Simulation summary

| formula | space group | system | method | remark | result | experiment |
|---|---|---|---|---|---|---|
| tetragonal Ga1 N1 Ru1 Sr2 | #123 | - | DFT-HSE06 | - | electronic DOS in a window of about ±0.2 eV centered on the Fermi energy 0.342 states/eV per atom | - |
| hexagonal Bi1 Ca1 | #194 | under biaxial strain of -1.6% in the (0001) plane | MN12-SX | - | electronic DOS in a window of about ±0.2 eV centered on the Fermi energy 0.301 states/eV per atom; mean carrier speed at the Fermi energy 8.539 10⁵ m/s | - |
| tetragonal Ag1 Ta1 Ti1 W1 | #99 | in the unit cell of TiTaWRu | vdW-DF2 | - | electronic DOS in a window of about ±0.2 eV centered on the Fermi energy 1.052 states/eV per atom; mean carrier speed at the Fermi energy 3.187 10⁵ m/s; ħω_p (directional average) 4.614 eV; ab-plane unscreened plasma frequency 4.335 eV; Drude plasma energy ħω_p along the c axis 5.127 eV; orientationally averaged ρλ figure of merit 8.850 10⁻¹⁶ Ω m² | - |
| hexagonal C2 Ti1 V1 | #194 | - | DFT-PBEsol | - | electronic DOS in a window of about ±0.2 eV centered on the Fermi energy 0.670 states/eV per atom; Hill-averaged shear modulus GH 141.5 GPa; polycrystalline Young's modulus (Hill) 366.0 GPa; elastic constant C11 528.0 GPa; elastic constant C12 148.3 GPa; elastic constant C13 210.2 GPa | - |
| tetragonal Ge1 Lu1 Zr1 | #129 | - | r2SCAN+D3(BJ)-ATM | - | electronic DOS in a window of about ±0.2 eV centered on the Fermi energy 0.532 states/eV per atom | - |
| CrB-type TaB | - | +1.5% [001] uniaxial strain, lateral dimensions fixed | DFT-PBEsol | - | electronic DOS in a window of about ±0.2 eV centered on the Fermi energy 0.207 states/eV per atom; mean carrier speed at the Fermi energy 6.506 10⁵ m/s; total energy per atom referenced to zero strain 4.357 meV per atom; uniaxial stress (+ tensile, − compressive) 8.356 GPa | - |
| Mg4NiZn3 | P4/mmm | - | DFT (LDA) | - | electronic DOS in a window of about ±0.2 eV centered on the Fermi energy 0.351 states/eV per atom | - |
| tetragonal Au4 Ti1 | #87 | under biaxial strain of +0.8% in the (110) plane | DFT-r2SCAN | doubtful: the average over energy may be far from the value at the Fermi level itself, and can even change the other way | electronic DOS in a window of about ±0.2 eV centered on the Fermi energy 0.651 states/eV per atom | - |
| RbLiZnF6 | P312 | on the lattice of RbLiHgF6 | vdW-DF-C09 | - | electronic DOS in a window of about ±0.2 eV centered on the Fermi energy 1.825 states/eV per atom | - |
| orthorhombic Ba2 P1 Pd3 | #25 | - | DFT-HSE06 | - | electronic DOS in a window of about ±0.2 eV centered on the Fermi energy 0.424 states/eV per atom | - |
| orthorhombic Nb1 Ni2 Ta3 | #42 | - | r2SCAN+rVV10 | - | electronic DOS in a window of about ±0.2 eV centered on the Fermi energy 0.920 states/eV per atom | - |
| cubic Al1 Nb6 Sb1 | #200 | - | DFT-HSE06 | - | electronic DOS in a window of about ±0.2 eV centered on the Fermi energy 1.068 states/eV per atom | - |
| VRh3 | Pm-3m | - | GW (G₀W₀@PBEsol) | - | electronic DOS in a window of about ±0.2 eV centered on the Fermi energy 0.484 states/eV per atom; mean carrier speed at the Fermi energy 5.113 10⁵ m/s | - |
| Sc3As2S | Immm | at 15 GPa | DFT-PBEsol | - | electronic DOS in a window of about ±0.2 eV centered on the Fermi energy 0.261 states/eV per atom | - |
| hexagonal Ba1 Se2 Zr1 | #194 | - | MS1 | - | electronic DOS in a window of about ±0.2 eV centered on the Fermi energy 0.605 states/eV per atom | - |
| NiAs-type CrTe | - | - | LDA (VWN) | - | electronic DOS in a window of about ±0.2 eV centered on the Fermi energy 0.581 states/eV per atom; mean carrier speed at the Fermi energy 3.612 10⁵ m/s; spin polarisation near the Fermi level 42.99 %; largest atomic spin magnetic moment 3.554 Bohr magnetons | ordered moment 2.45 μB (NiAs type, for Cr) |
| MgTiAuPt | F-43m | - | AM05 | - | electronic DOS in a window of about ±0.2 eV centered on the Fermi energy 0.761 states/eV per atom; mean carrier speed at the Fermi energy 4.104 10⁵ m/s | - |
| hexagonal Al2 La1 Rh3 | #191 | - | HSE12s+SOC | - | electronic DOS in a window of about ±0.2 eV centered on the Fermi energy 0.443 states/eV per atom | - |
| La2ZnCd | Pmm2 | on the lattice of La2ZnIn | DFT-r2SCAN | - | electronic DOS in a window of about ±0.2 eV centered on the Fermi energy 1.068 states/eV per atom; mean carrier speed at the Fermi energy 2.826 10⁵ m/s; ħω_p (directional average) 3.477 eV; orientationally averaged ρλ figure of merit 16.11 10⁻¹⁶ Ω m² | - |
| orthorhombic Al1 Cu1 Pt1 Rh1 | #47 | - | LDA (VWN) | - | electronic DOS in a window of about ±0.2 eV centered on the Fermi energy 0.408 states/eV per atom; mean carrier speed at the Fermi energy 3.689 10⁵ m/s | - |
| rhombohedral S1 Sc2 Te1 | #160 | under biaxial strain of -1% in the (11-20) plane | BEEF-vdW | doubtful: the average over energy may be far from the value at the Fermi level itself, and can even change the other way | electronic DOS in a window of about ±0.2 eV centered on the Fermi energy 0.242 states/eV per atom | - |
| rhombohedral Sb | #166 | under biaxial strain of +1% in the (11-20) plane | DFT-r2SCAN | doubtful: the k-mesh, or the interpolation on it, may be too coarse | electronic DOS in a window of about ±0.2 eV centered on the Fermi energy 0.054 states/eV per atom | - |
| tetragonal Ag3 Ba2 Li1 Y2 | #107 | uniaxial [001] strain of -0.5% | DFT-r2SCAN | - | electronic DOS in a window of about ±0.2 eV centered on the Fermi energy 0.878 states/eV per atom; total energy per atom referenced to zero strain 0.083 meV per atom; uniaxial stress (+ tensile, − compressive) -0.204 GPa | - |
| tetragonal Ba1 Mg4 Si1 Sn2 | #123 | in the unit cell of BaMg₄Ge₂Si | SCAN+rVV10 | - | electronic DOS in a window of about ±0.2 eV centered on the Fermi energy 0.191 states/eV per atom | - |
| cubic Mo2 Ta1 Zr1 | #225 | in the unit cell of ZrTaNb₂ | DFT (LDA) | - | electronic DOS in a window of about ±0.2 eV centered on the Fermi energy 1.224 states/eV per atom; mean carrier speed at the Fermi energy 4.966 10⁵ m/s | - |
| Hf3Rh | Fm-3m | - | DFT-PBEsol | - | electronic DOS in a window of about ±0.2 eV centered on the Fermi energy 1.248 states/eV per atom; mean carrier speed at the Fermi energy 3.834 10⁵ m/s; Hill-averaged shear modulus GH 42.19 GPa; polycrystalline Young's modulus (Hill) 115.2 GPa; elastic constant C11 180.6 GPa; elastic constant C12 124.5 GPa | - |
| ScHf3N4 | Cmmm | - | DFT-r2SCAN | - | electronic DOS in a window of about ±0.2 eV centered on the Fermi energy 0.266 states/eV per atom | - |
| tetragonal Cr7 Nb1 | #139 | - | r2SCAN-L | - | electronic DOS in a window of about ±0.2 eV centered on the Fermi energy 0.662 states/eV per atom | - |
| hexagonal Al1 As1 Hf4 N2 | #187 | - | DFT (LDA) | - | electronic DOS in a window of about ±0.2 eV centered on the Fermi energy 0.305 states/eV per atom | - |
| trigonal S2 Se4 Sn2 V1 | #156 | - | r2SCAN+rVV10 | - | electronic DOS in a window of about ±0.2 eV centered on the Fermi energy 0.290 states/eV per atom; spin polarisation near the Fermi level 71.44 %; largest atomic spin magnetic moment 1.475 Bohr magnetons | - |
| tetragonal Cd3 In1 Pt4 | #139 | - | BEEF-vdW | - | electronic DOS in a window of about ±0.2 eV centered on the Fermi energy 0.281 states/eV per atom | - |
| Ca2CuSi | Amm2 | on the lattice of Ca2IrSi | DFT-r2SCAN | - | electronic DOS in a window of about ±0.2 eV centered on the Fermi energy 0.625 states/eV per atom; mean carrier speed at the Fermi energy 3.625 10⁵ m/s; ħω_p (directional average) 3.320 eV; orientationally averaged ρλ figure of merit 20.13 10⁻¹⁶ Ω m² | - |